Mg2STe (11-20) surface in No. 160, film 10.6 angstroms in thickness by r2SCAN+D4+SOC -> CBM depth below vacuum 2.98 eV